{"compound": "gas-phase reaction B(NMe2)(OH)2 → B(OH)2 + NMe2", "method": "a collision-limit estimate on ωB97M(2)//PBE0-D3(BJ)", "remark": "not checked against measurements", "upper-bound log10 k(p→∞) at 200 °C, with k in s⁻¹": -34.9, "upper-bound log10 k(p→∞) at 300 °C, with k in s⁻¹": -25.4, "upper-bound log10 k(p→∞) at 400 °C, with k in s⁻¹": -18.8}